{"compound": "La3Y2LuSb3Bi3", "space_group": "Cm", "method": "PBEsol", "softest optical mode frequency at q = 0 (negative if unstable) [cm-1]": 55.04}
{"compound": "AuGeAs2", "space_group": "C2/m", "system": "+1.5% biaxial strain in the (010) plane", "method": "HSE06", "remark": "without LO-TO splitting", "highest-frequency Γ mode without LO–TO splitting [cm-1]": 267}